Simulation summary

## Pca2₁ ZrO2 with Si on 3.12% and Sn on 3.12% of the cation sites, 0 GPa, Zr30SiSnO64 quasirandom supercell, single configuration
LDA results
remark: not checked against measurements
cell length a: 5.224 Å
lattice parameter b: 5.001 Å
unit-cell parameter c: 5.020 Å

## rs-AlN with 8.33 cation% Zn and 8.33 cation% Sn, 0 GPa, Al40Zn4Sn4N48 quasirandom supercell, single configuration
r2SCAN results
remark: not checked against measurements
cell length a: 4.122 Å

## Zn-Ge codoped zincblende AlN with 12.5% and 12.5% of the cations replaced, respectively, 0 GPa, Al36Zn6Ge6N48 quasirandom supercell, single configuration
PBEsol results
remark: not checked against measurements
cell length a: 4.407 Å

## (V, Li) co-doped rutile TiO2 with 3 V and 1 Li on Ti sites in 16 formula units, lowest-energy configuration found, relaxed to zero stress, space group P1, parent rutile axes with a ≤ b
r²SCAN+rVV10 results
remark: not checked against measurements
a-axis length: 4.584 Å
b: 4.585 Å
c-axis length: 2.934 Å
cell volume divided by the number of formula units: 30.83 Å³
largest deviation of α, β or γ from 90°: 0.8 °

## layered hexagonal (held flat) Zn0.67Mg0.33O with Si on 4.17% of the cation sites and compensating vacancies on 4.17% of the cation sites, stress-free, one quasi-random Zn28Mg16Si2O48 cell
LDA results
remark: not checked against measurements
cell length a: 3.390 Å
unit-cell parameter c: 4.274 Å

## polar orthorhombic (Pca21) HfO2 with Y on 6.25% of the cation sites and W on 3.12% of the cation sites, stress-free, one quasi-random Hf29Y2WO64 cell
LDA results
remark: not checked against measurements
cell length a: 5.193 Å
lattice parameter b: 4.992 Å
unit-cell parameter c: 5.012 Å

## zinc and zirconium co-doped AlN, hexagonal BN-like polymorph with planarity enforced, 16.7% and 16.7% of cation sites respectively, epitaxially strained to the (0001) plane of the wurtzite phase at +3% biaxial strain, single Al32Zn8Zr8N48 SQS
r2SCAN results
remark: not checked against measurements
cell length a: 3.322 Å
unit-cell parameter c: 4.485 Å

## cation-deficient wurtzite Al0.75Sc0.25N with 2.08% of cation sites vacant to compensate Zr on 6.25% of cation sites, film orientation (0001), +2% biaxial strain, Al32Sc12Zr3N48 simulation cell, one quasi-random structure
LDA results
remark: not checked against measurements
cell length a: 3.325 Å
unit-cell parameter c: 4.705 Å

## rutile TiO2 with 2 In for Ti and 1 W for Ti in 16 formula units, lowest arrangement found, stress-free, space group P1, the ideal rutile cell's axes a ≤ b
r²SCAN+rVV10 results
remark: not checked against measurements; the rutile cell can't hold a distortion that may lower it
a-axis length: 4.628 Å
b: 4.643 Å
c-axis length: 3.000 Å
cell volume divided by the number of formula units: 32.22 Å³
largest deviation of α, β or γ from 90°: 0.7 °

## perovskite BaZrO3 with 1 Zn and 2 Nb both substituting for Zr per 8 formula units, most stable configuration found, fully relaxed, P4/m symmetry, pseudocubic a ≤ b ≤ c
LDA results
remark: not checked against measurements
a-axis length: 4.105 Å
b: 4.110 Å
c-axis length: 4.110 Å
cell volume divided by the number of formula units: 69.34 Å³
mean octahedron–anion–octahedron bond angle: 174.3 °

## zinc and zirconium co-doped GaN, hexagonal BN-like polymorph with planarity enforced, 8.33% and 8.33% of cation sites respectively, epitaxially strained to the (0001) plane of the wurtzite phase at 0% biaxial strain, single Ga40Zn4Zr4N48 SQS
LDA results
remark: not checked against measurements
cell length a: 3.197 Å
unit-cell parameter c: 4.975 Å

## calcium and hafnium co-doped Al0.75Sc0.25N, hexagonal BN-like polymorph with planarity enforced, 4.17% and 4.17% of cation sites respectively, 0 GPa, Al32Sc12Hf2Ca2N48 quasirandom supercell, single configuration
PBEsol results
remark: not checked against measurements
cell length a: 3.449 Å
unit-cell parameter c: 4.294 Å

## rock salt Al0.67Sc0.33N with Ca on 4.17% of the cation sites and Ti on 4.17% of the cation sites, stress-free, one quasi-random Al28Sc16Ti2Ca2N48 cell
PBEsol results
remark: not checked against measurements
cell length a: 4.254 Å

## B3-type Zn0.67Mg0.33O:Sc with cation-site occupancies of 8.33% Sc and 4.17% compensating vacancies, 0 GPa, Zn26Mg16Sc4O48 quasirandom supercell, single configuration
PBEsol results
remark: not checked against measurements
cell length a: 4.582 Å

## Pca21-phase Hf0.5Zr0.5O2 with strontium on 3.12% of its cation sites, 1.56% of its O sites vacant to compensate and a further 3.12% vacant without compensation, 0 GPa, Zr16Hf15SrO61 quasirandom supercell, single configuration
r²SCAN+rVV10 results
remark: not checked against measurements
cell length a: 5.239 Å
lattice parameter b: 5.050 Å
unit-cell parameter c: 5.084 Å

## anion-site P-doped (2.08%) layered hexagonal GaN, constrained flat, unstrained Ga48PN47 supercell
PBEsol results
remark: not checked against measurements
cell length a: 3.317 Å
unit-cell parameter c: 4.785 Å

## polar orthorhombic (Pca21) ZrO2 with Ho on 18.8% of the cation sites and compensating vacancies on 4.69% of the O sites, stress-free, one quasi-random Zr26Ho6O61 cell
HSE06 results
remark: not checked against measurements; the polar phase is strongly distorted; a more distorted form of the stress-free polar phase is lower
cell length a: 5.247 Å
lattice parameter b: 5.126 Å
unit-cell parameter c: 5.162 Å

## layered hexagonal (held flat) AlN with Mg on 16.7% of the cation sites and Si on 16.7% of the cation sites, clamped to the wurtzite phase's (0001) plane at +3% biaxial strain, one quasi-random Al32Mg8Si8N48 cell
r²SCAN+rVV10 results
remark: not checked against measurements
cell length a: 3.210 Å
unit-cell parameter c: 4.264 Å

## zinc blende AlN with Sr on 8.33% of the cation sites and Si on 8.33% of the cation sites, stress-free, one quasi-random Al40Sr4Si4N48 cell
r2SCAN results
remark: not checked against measurements
cell length a: 4.446 Å

## Pca2₁ ZrO2 with Ca on 3.12% and W on 3.12% of the cation sites, 0 GPa, Zr30CaWO64 quasirandom supercell, single configuration
r2SCAN results
remark: not checked against measurements
cell length a: 5.292 Å
lattice parameter b: 5.076 Å
unit-cell parameter c: 5.104 Å

## Li-Sc codoped zincblende ZnO with 8.33% and 8.33% of the cations replaced, respectively, 0 GPa, Zn40Li4Sc4O48 quasirandom supercell, single configuration
LDA results
remark: not checked against measurements
cell length a: 4.498 Å

## Ga-Lu codoped zincblende AlN with 12.5% and 12.5% of the cations replaced, respectively, 0 GPa, Al36Ga6Lu6N48 quasirandom supercell, single configuration
PBEsol results
remark: not checked against measurements
cell length a: 4.479 Å

## layered hexagonal Al0.75Sc0.25N (held flat) where O fills 6.25% of the anion sites and compensating vacancies fill 2.08% of the cation sites, epitaxially strained to the (0001) plane of the wurtzite phase at +3% biaxial strain, single Al35Sc12N45O3 SQS
LDA results
remark: not checked against measurements
cell length a: 3.299 Å
unit-cell parameter c: 4.273 Å

## Ruddlesden–Popper (RP) compound Ca5Hf4O13, Cmc2_1, fully optimized at zero pressure, axes referred to the Ruddlesden-Popper aristotype, a ≤ b
LDA results
remark: this method missed its lab check
a-axis length: 3.954 Å
b: 3.954 Å
c-axis length: 35.208 Å
cell volume divided by the number of formula units: 275.09 Å³